Calculated properties

With HSE06, we obtain for MgGa2SnN4 in I-42m a theoretical direct gap Eg^dir of 2.40 eV.

With HSE06, we obtain for parawollastonite (CaSiO3) in P21/c a theoretical direct gap Eg^dir of 6.73 eV.

Calculations on K4ZnBi2 in C2221 with HSE06 yield a theoretical direct gap Eg^dir of 0.98 eV.

Calculations on CaBi₂Se₄ in R-3m, no. 166 with HSE06 yield a theoretical direct gap Eg^dir of 1.50 eV and a theoretical Eg (with SOC) of 0.80 eV.

Calculations on Ca₄Se₃S in R3m, no. 160 with r2SCAN+rVV10 yield a theoretical direct gap Eg^dir of 3.61 eV.

Calculations on MgMn₅O₈ in I-4m2, no. 119 with HSE06 yield a theoretical direct gap Eg^dir of 2.79 eV.

Calculations on Cu₂SiSeS₂ in Imm2, no. 44 with HSE06 yield a theoretical direct gap Eg^dir of 1.34 eV.

Calculations on Ga₂Ge₂O₇ in P2₁/c, no. 14 with HSE06 yield a theoretical direct gap Eg^dir of 4.52 eV.

With HSE06, we obtain for TlIBr in Pnna a theoretical direct gap Eg^dir of 2.06 eV.

Calculations on GdScO3 in P63cm with HSE06 yield a theoretical direct gap Eg^dir of 4.82 eV and a theoretical Eg (with SOC) of 4.79 eV.

Calculations on Ca₂Bi₂O₂Se₃ in C2/m, no. 12 with HSE06 yield a theoretical direct gap Eg^dir of 1.54 eV.

With r2SCAN0, we obtain for K₃Lu(PO₄)₂ (potassium lutetium double phosphate) in P-3, no. 147 a theoretical direct gap Eg^dir of 8.10 eV, a crystal density of 3.94 g cm⁻³ and a decomposition energy (negative if stable) of -39 meV per atom.

Calculations on BaCu₂Te₂ in Pnma, no. 62 with HSE06 yield a theoretical direct gap Eg^dir of 1.23 eV.

Calculations on CoSc₇Cl₁₂ in R-3, no. 148 with HSE06 yield a theoretical direct gap Eg^dir of 0.60 eV.

With HSE06, we obtain for NdAgO2 in R-3m (remark: 4f levels left out) a theoretical direct gap Eg^dir of 4.21 eV and a theoretical Eg (with SOC) of 3.91 eV.

With HSE06, we obtain for Sc2Ge2O7 in P21/c a theoretical direct gap Eg^dir of 5.81 eV and a theoretical Eg (with SOC) of 5.74 eV.